Calculated properties

W2NiAl3 (R-3m), -1.5% uniaxial strain along [0001] by OFR2 → cell volume per atom 13.4 Å3/atom
Ba₂SrV₂O₈ (R-3m, rhombohedral) by r²SCAN → cell volume per atom 15.4 Å3/atom